{"formula": "bare W(110)", "case": "surface W atom (bonded to 10 W, and to O of the adsorbate; 0.1 Å above the adsorbate-free surface's top heavy atom; one of 4 alike) beside reacted BuPO3H2 (split into C4H10O2P (on W) and OH (on W)), coverage 0.67 per nm²", "xc": "RPBE ΔSCF on r2SCAN+rVV10 geometries", "remark": "its lab check passed, but had no case like this; other products may be lower", "W 4f7/2 core-level binding energy (CLBE, Fermi-level reference, aligned to one measured peak) [eV]": 31.37, "E_B(W 4f7/2) − E_B(substrate W 4f7/2) [eV]": -0.03}